Simulation summary

Q: What does LAK on r2SCAN geometries give for ZnSe (F-43m) with Cl on 1.56% of the Se sites (3.4×10²⁰ cm⁻³) (periodic array of neutral dopants, at the undoped r2SCAN lattice, no spin-orbit coupling) (remark: the same calculation in HSE06 missed its lab check)?
A: The theoretical host band gap change from the same number of free electrons alone (jellium countercharge, no dopant atoms) is -0.003 eV, the blue shift of the absorption edge of the undoped host at the same electron concentration in jellium is 0.874 eV, the conductivity effective mass of the undoped host with an equal electron concentration in jellium is 0.312 m_0 and the unscreened plasma frequency of the undoped host with the same number of electrons in a jellium background is 1.23 eV.

Task: estimate the TASK on r2SCAN geometries result for AlAs (F-43m) with Ge on 3.12% of the As sites (6.8×10²⁰ cm⁻³) (periodic array of neutral dopants, at the undoped r2SCAN lattice, no spin-orbit coupling) (remark: the same calculation in HSE06 missed its lab check).
Answer: theoretical bandgap shift of the undoped host with the same number of holes and a uniform compensating background 0.028 eV, hole optical mass in the jellium-doped pure host at equal carrier density 0.557 m_0 and unscreened intraband plasma energy ħω_p of the undoped host cell charged with an equal number of holes in jellium 1.30 eV

Q: What does LAK on r2SCAN geometries give for c-BN:Si (F-43m) with Si_B on 3.12% of B sites, 2.7×10²¹ cm⁻³ (periodically doped with neutral impurities, r2SCAN cell parameters from before doping, excluding SOC) (remark: the same calculation in HSE06 missed its lab check)?
A: The theoretical host band gap change from the same number of free electrons alone (jellium countercharge, no dopant atoms) is -0.047 eV, the conductivity effective mass of the undoped host with an equal electron concentration in jellium is 0.448 m_0 and the unscreened plasma frequency of the undoped host with the same number of electrons in a jellium background is 2.86 eV.

Q: What does LAK on r2SCAN geometries give for InAlP2 (P-4m2) with S on 1.56% of the P sites (3.4×10²⁰ cm⁻³) (ordered alloy, periodic array of neutral dopants, at the undoped r2SCAN lattice, no spin-orbit coupling) (remark: the same calculation in HSE06 missed its lab check)?
A: The theoretical host band gap change from the same number of free electrons alone (jellium countercharge, no dopant atoms) is 0.001 eV.

Task: estimate the TASK on r2SCAN geometries result for Tl-doped Si<sub>3</sub>Ge (P-4m2, 1.04% of Si sites substituted, 3.8×10²⁰ cm⁻³) (chemically ordered alloy, supercell of neutral dopants, mm2 dopant site with 2 Si and 2 Ge nearest neighbors, lattice constants from undoped r2SCAN, SOC not included) (remark: the same calculation in HSE06 missed its lab check; another form is close in energy, and other methods may prefer it).
Answer: theoretical bandgap shift of the undoped host with the same number of holes and a uniform compensating background 0.008 eV, hole optical mass in the jellium-doped pure host at equal carrier density 0.295 m_0 and unscreened intraband plasma energy ħω_p of the undoped host cell charged with an equal number of holes in jellium 1.33 eV

Q: What does r2SCAN meta-GGA give for AlN (space group P6_3mc) doped with 6.7×10²⁰ cm⁻³ of O replacing 1.39% of the N atoms (periodically doped with neutral impurities, r2SCAN cell parameters from before doping, excluding SOC) (remark: the same calculation in HSE06 missed its lab check)?
A: The theoretical host band gap change from the same number of free electrons alone (jellium countercharge, no dopant atoms) is -0.011 eV.

Q: What does LAK on r2SCAN geometries give for α-Ga<sub>2</sub>O<sub>3</sub>:Zr (R-3c) with 1.56% of Ga replaced by Zr (6.5 × 10^20 cm^-3) (periodically doped with neutral impurities, r2SCAN cell parameters from before doping, excluding SOC) (remark: the same calculation in HSE06 missed its lab check)?
A: The theoretical host band gap change from the same number of free electrons alone (jellium countercharge, no dopant atoms) is -0.006 eV, the conductivity effective mass of the undoped host with an equal electron concentration in jellium is 0.376 m_0 and the unscreened plasma frequency of the undoped host with the same number of electrons in a jellium background is 1.54 eV.

Q: What does LAK on r2SCAN geometries give for Be-doped InAlP<sub>2</sub> (P-4m2, 3.12% of In sites substituted, 3.4×10²⁰ cm⁻³) (ordered alloy, periodically repeated neutral dopants, lattice constants fixed at the undoped r2SCAN values, no SOC) (remark: the same calculation in HSE06 missed its lab check)?
A: The theoretical bandgap shift of the undoped host with the same number of holes and a uniform compensating background is 0.012 eV, the hole optical mass in the jellium-doped pure host at equal carrier density is 0.637 m_0 and the unscreened intraband plasma energy ħω_p of the undoped host cell charged with an equal number of holes in jellium is 0.858 eV.

Q: What does r2SCAN meta-GGA give for Zn-doped InAlP<sub>2</sub> (P-4m2, 1.4×10²¹ cm⁻³, 12.5% of In sites substituted) (ordered alloy, periodically repeated neutral dopants, lattice constants fixed at the undoped r2SCAN values, no SOC) (remark: the same calculation in HSE06 missed its lab check)?
A: The theoretical bandgap shift of the undoped host with the same number of holes and a uniform compensating background is 0.054 eV, the hole optical mass in the jellium-doped pure host at equal carrier density is 0.702 m_0 and the unscreened intraband plasma energy ħω_p of the undoped host cell charged with an equal number of holes in jellium is 1.63 eV.

Q: What does LAK on r2SCAN geometries give for AlP (space group F-43m) doped with 7.6×10²⁰ cm⁻³ Mg occupying 3.12% of the Al sublattice (periodically doped with neutral impurities, r2SCAN cell parameters from before doping, excluding SOC) (remark: the same calculation in HSE06 missed its lab check)?
A: The theoretical bandgap shift of the undoped host with the same number of holes and a uniform compensating background is 0.025 eV, the hole optical mass in the jellium-doped pure host at equal carrier density is 0.674 m_0 and the unscreened intraband plasma energy ħω_p of the undoped host cell charged with an equal number of holes in jellium is 1.25 eV.

Task: estimate the TASK on r2SCAN geometries result for the F-43m phase of SiGe with V-for-Si substitution at 6.25% of the Si positions (doping level 1.5×10²¹ cm⁻³) (ordered alloy, periodically repeated neutral dopants, lattice constants fixed at the undoped r2SCAN values, no SOC) (remark: the same calculation in HSE06 missed its lab check).
Answer: theoretical bandgap shift of the undoped host with the same number of holes and a uniform compensating background 0.035 eV, hole optical mass in the jellium-doped pure host at equal carrier density 0.322 m_0 and unscreened intraband plasma energy ħω_p of the undoped host cell charged with an equal number of holes in jellium 2.50 eV

Q: What does r2SCAN on r2SCAN+rVV10 geometries give for 2H-MoTe<sub>2</sub> (space group P63/mmc) doped with 1.6×10²¹ cm⁻³ vanadium occupying 12.5% of the molybdenum sites (bulk layered material, ordered neutral dopants, lattice constants fixed at pristine r2SCAN+rVV10 values, SOC neglected) (remark: the same calculation in HSE06 missed its lab check)?
A: The theoretical bandgap shift of the undoped host with the same number of holes and a uniform compensating background is 0.011 eV.